Calculated properties

[ωB97X-D3(BJ)] gaseous P(OH)(OiPr)2, name: hydroxydiisopropoxyphosphine: Hirshfeld charge of the phosphorus atom = 0.28 e, Hirshfeld charge on the OH ligand = -0.09 e, least positive Hirshfeld charge on one isopropoxo ligand = -0.10 e, most positive Hirshfeld charge on one isopropoxo ligand = -0.09 e